| Crystal | Space group | Functional | Remark | ω_max(Γ) [cm⁻¹] |
|---|---|---|---|---|
| ordered Mg0.5Zn0.5Cl2 | Cmmm | SevenNet-0 (machine-learned potential) | without LO-TO splitting | 299 |